When an O atom (bonded to 1 In and 2 Ga; 3.54 Å from the defect) at an O vacancy (charge 0; the missing O was bonded to 2 In and 1 Ga; nearest metals In at 1.8 Å, Ga at 1.8 Å, In at 2.5 Å, Ga at 3.6 Å and Ga at 3.6 Å) in amorphous InGaO_x (In/Ga = 1/2) is calculated with DFT (r2SCAN) (remark: not checked against measurements; a learned potential made the glass; with the core hole its sign may differ), the initial-state O 1s core-level binding energy shift relative to the O average in the defect-free film is 0.29 eV and the initial-state contribution to the O 1s binding energy shift, referenced to the same atom with no defect present is 0.07 eV.

When gaseous SnH2(OH2) (name: aquadihydridotin) is calculated with G0W0@ωB97X-D3(BJ)//ωB97X-D3(BJ) (remark: not checked against measurements), the vertical ionization energy from occupied level 2 (counted from the HOMO, degenerate levels as one) is 10.4 eV, the vertical ionization energy from occupied level 3 (counted from the HOMO, degenerate levels as one) is 13.5 eV, the vertical ionization energy from occupied level 4 (counted from the HOMO, degenerate levels as one) is 15.7 eV, the vertical ionization energy from occupied level 5 (counted from the HOMO, degenerate levels as one) is 16.6 eV, the vertical ionization energy from occupied level 6 (counted from the HOMO, degenerate levels as one) is 20.3 eV and the vertical ionization energy from occupied level 7 (counted from the HOMO, degenerate levels as one) is 34.0 eV.

When a single zirconium solute atom on a substitutional site 4.7 Å below the (111) surface of aluminum is calculated with r²SCAN+rVV10 on rescaled rev-vdW-DF2 geometries (remark: the same calculation in rev-vdW-DF2 missed its lab check on pure metals), the formation energy of substitutional Zr on the Al site (referenced to the elemental solids) is -1.35 eV.

We ran DFT (r2SCAN) on Ge$_\text{B}$ in c-BAs (most stable configuration of each charge state) (remark: not checked against measurements) and found that its relaxation volume in charge state +1 with the Fermi level at the valence band maximum is 16.4 Å^3, its ΔV$_{rel}$ (q = +1, E$_{F}$ = E$_{C}$) is 15.3 Å^3, its dE_f/dε_∥ ((001) biaxial strain, tension positive, charge state +1, E$_{F}$ = E$_{VBM}$) is -222 meV/% and its slope of defect formation energy vs. tensile strain, uniaxial stress along [110], charge +1, Fermi level at the valence band edge is -109 meV/%.